Formula	Symmetry	Theory	Result	observed
NiPtF6	R-3	r2SCAN+U	E_above_hull 0.0 meV atom⁻¹; crystal density 6.38 g cm⁻³; heat of formation with spin-orbit effects included -1.875 eV per atom	density = 6.35 g/cm³ (LiSbF6 type, powder)
BiAuCl4 (bismuth gold chloride)	C2/c	r2SCAN+rVV10	E_above_hull 82 meV atom⁻¹; cohesive energy 2.79 eV per atom; crystal density 5.39 g cm⁻³; heat of formation with spin-orbit effects included -0.772 eV per atom	-